nickel palladium iridium oxide NiPdIrO6 (#163) by r²SCAN+U => field gradient Vzz (Ni) 0.24 ×10²¹ V/m², field gradient's asymmetry (Ni) 0.00, quadrupole coupling size (Ni) 0.949 MHz, highest NQR line (Ni) 0.474 MHz, field gradient Vzz (O) -10.1 ×10²¹ V/m², field gradient's asymmetry (O) 0.38
Ag2InSnSe4 (Pmn21) by r²SCAN+rVV10 => field gradient Vzz (Sn) 2.20 ×10²¹ V/m², field gradient's asymmetry (Sn) 0.04
Mg2Rh2AgZn5 (P4/mbm) by r2SCAN => field gradient Vzz (Ag) -0.94 ×10²¹ V/m², field gradient's asymmetry (Ag) 0.00
MnFe2Ru (I4/mmm) by r2SCAN => field gradient Vzz (Ru) -6.07 ×10²¹ V/m², field gradient's asymmetry (Ru) 0.00, quadrupole coupling size (Ru) 67.6 MHz, highest NQR line (Ru) 20.3 MHz